{"formula": "tetragonal ordered In0.5Al0.5Bi", "sg": "I-42d, tetragonal", "case": "(102) slab", "xc": "r²SCAN", "remark": "on (102), next to Al and Bi", "kinetic barrier to dissociative adsorption of H2 gas with the r2SCAN meta-GGA [eV]": 0.927, "r2SCAN energy of H2 fragments coadsorbed on neighboring sites [eV]": 0.27, "E_TS for H2 dissociation in r2SCAN [eV]": 0.93}
{"formula": "tetragonal niobium arsenide", "sg": "I41md, tetragonal", "case": "(103) slab", "xc": "the study of a molecule's splitting in DFT (r²SCAN, on a path from the gas that only a learned potential relaxed)", "remark": "on the Nb side of (103)", "kinetic barrier to dissociative adsorption of H2 gas with the r2SCAN meta-GGA [eV]": 0}